| crystal | case | method | remark | result |
|---|---|---|---|---|
| butanal adsorbed on Ru(0001), with a quarter layer of O in hcp hollows (2×2) | not dissociated, surface concentration 0.99E14 cm-2 | r²SCAN+rVV10 | - | shortest O-Ru bond length between adsorbate and surface 2.13 Å; shortest C-Ru bond length between adsorbate and surface 2.14 Å; shortest H-Ru bond length between adsorbate and surface 1.93 Å; largest Δr(C–O) upon adsorption 0.195 Å; largest Δr(C–H) upon adsorption 0.046 Å; largest C-C bond length change, adsorbed minus free molecule 0.019 Å |
| SiPh(OMe)3 adsorbed on bare RuO2(110) | coverage 0.85 per nm², intact | vdW-DF2 | at best metastable, as a reacted form is lower in r2SCAN+rVV10 | shortest O-Ru bond length between adsorbate and surface 2.29 Å |
| EtCOOH adsorbed on bare RuAl(110) | not dissociated, surface concentration 1.00E14 cm-2 | r²SCAN+rVV10 | - | shortest O-Ru bond length between adsorbate and surface 2.22 Å; shortest C-Ru bond length between adsorbate and surface 2.07 Å; shortest O-Al bond length between adsorbate and surface 1.93 Å; largest Δr(C–O) upon adsorption 0.158 Å |